First-principles data

Within r2SCAN+D3(BJ), HfAu3 (R-3m) is found to have a calculated band gap of 0.0 eV. LaYSbN2 (I4mm) was studied in HSE06 hybrid DFT, where its calculated band gap equals 0.0 eV. Measurements on unstrained Li3Sb (β, Fm-3m) find a band gap of 1.25 eV. Within LDA+SOC, beta-lithium antimonide (+2% isotropic strain within the (001) plane) is found to have a calculated band gap of 0.4 eV. Within HSE06 hybrid DFT, ordered In0.4Al0.6N (R-3m) (+2% [11-20] uniaxial strain, lateral dimensions fixed) is found to have a calculated band gap of 3.3 eV.